Simulation summary

formula	system	functional	remark	log10 of net reaction events per site per second at 250 °C, disregarding competing reactions	log10 of net reaction events per site per second at 400 °C, disregarding competing reactions	log10 of net reaction events per site per second at 550 °C, disregarding competing reactions
amorphous HfO2 film surface with an areal OH density of 6.7/nm²	reaction MoO2Cl2 → MoO2Cl* + Cl* at a full inhibitor layer of bis(dimethylamino)dimethylsilane (bound by SiMe2(NMe2)2 + H* → SiC4H12N* + C2H7N; 1.7 per nm²), less one molecule per cell,, cell footprint 1.19 nm², gas pressure set to 10 Pa	transition-state theory on r2SCAN+rVV10	not checked against measurements; from a constrained structure, not a true saddle; in the adsorbed product the ligand only bridges to the surface; no saddle was found; one patch of a glass that a learned potential made; the product can fall back, so it assumes a further step that takes 1 s; with estimated vibrations	0.7	-2.0	-4.1